## lanthanum cobaltate [Imma], lattice parameters set to LaAlO<sub>3</sub> values
r²SCAN results
calculated energy gap: 0.00 eV
expt.: unstrained LaCoO3 (perovskite, R-3c): band gap 0.8 eV (approximate value)

## BaAlAu2Zn [I-4m2]
HSE12s+SOC results
calculated energy gap: 0.00 eV

## half-Heusler CoGeNb
GGA-PBEsol results
calculated energy gap: 1.09 eV

## Mg2AgZn3 [R-3m]
HSEsol results
calculated energy gap: 0.00 eV

## Sb<sub>2</sub>Zn [Immm]
HSEsol+SOC results
calculated energy gap: 0.00 eV

## BaSrCa2Li [P4/mmm], on the lattice of BaSrCa2Cu
HSE12 results
calculated energy gap: 0.00 eV

## AlAuGa<sub>2</sub>Sb<sub>4</sub> [C2/m]
HSE results
calculated energy gap: 0.00 eV

## As<sub>3</sub>La<sub>6</sub>P [Cm], [100] axis strained uniaxially by +0.5%
HISS results
calculated energy gap: 0.00 eV

## BBaLaS<sub>4</sub> [C2/m]
DD-RSH-CAM+SOC results
calculated energy gap: 3.53 eV

## aluminium monoxycarbide [I-42d], [100] axis strained uniaxially by -1%
mBEEF results
calculated energy gap: 2.46 eV

## Ga<sub>2</sub>LaSr [Amm2]
HSE results
calculated energy gap: 0.00 eV

## Ag<sub>3</sub>Cl<sub>6</sub>Cu<sub>2</sub>Na [C2]
TM results
calculated energy gap: 0.66 eV

## lithium monouranate [I4/mmm]
HSE results
calculated energy gap: 4.17 eV

## AsIn<sub>6</sub>P<sub>3</sub>Sb<sub>2</sub> [P3m1]
r2SCAN0 results
calculated energy gap: 0.69 eV

## Cd<sub>5</sub>MgTe<sub>7</sub>Zn [R3m]
r²SCAN results
calculated energy gap: 1.27 eV

## F<sub>4</sub>ORb<sub>2</sub>STe [Cm]
GGA-PBEsol results
calculated energy gap: 1.95 eV

## AsCa<sub>2</sub>Cu<sub>2</sub>Sb [P-6m2], +2.4% biaxial strain in (10-10), no Poisson relaxation
r2SCAN+SOC results
calculated energy gap: 0.00 eV

## Cd<sub>6</sub>SSe<sub>7</sub>Zn<sub>2</sub> [P3m1]
r²SCAN results
calculated energy gap: 1.14 eV

## BaCrF<sub>6</sub> [R-3m], under 12 GPa
WC results
calculated energy gap: 0.00 eV

## TiHf4 [R-3m]
HSE results
calculated energy gap: 0.00 eV

## AgCsTe [P-6m2]
HSE results
calculated energy gap: 1.33 eV

## GaAl2P2Sb [I-4m2], +1% biaxial strain in the (001) plane
HSE results
calculated energy gap: 1.69 eV

## AgLaLi<sub>2</sub>P<sub>2</sub> [P-3m1]
GW (G0W0@PBE) results
calculated energy gap: 0.54 eV

## BInPSb [R3m], [0001] axis strained uniaxially by -1%
HSE results
calculated energy gap: 1.12 eV

## InMgZr<sub>2</sub> [P4/mmm], lattice parameters set to Zr<sub>2</sub>InAl values
HSE results
calculated energy gap: 0.00 eV

## B<sub>2</sub>GeP<sub>2</sub>Si<sub>3</sub> [C2]
HSE results
calculated energy gap: 1.00 eV

## AgAsGa<sub>2</sub>Se<sub>2</sub> [I-4m2]
GW (G0W0@HSE06) results
calculated energy gap: 1.15 eV

## CsNaPRb [P6<sub>3</sub>mc]
HSE results
calculated energy gap: 0.82 eV

## IrRh<sub>2</sub>Sb [I4/mmm], lattice parameters set to Rh<sub>2</sub>CoSb values
r²SCAN results
calculated energy gap: 0.00 eV

## CsCl-type RuV, (111) in-plane biaxial strain of -1%
HSE results
calculated energy gap: 0.00 eV
expt.: unstrained RuV (CsCl type, Pm-3m): band gap 0 eV (a metal, no gap)

## O<sub>2</sub>Y [Immm]
HSE results
calculated energy gap: 5.17 eV

## BiCl<sub>6</sub>CsCu<sub>2</sub> [R-3], under 1.5 GPa
WC results
calculated energy gap: 2.14 eV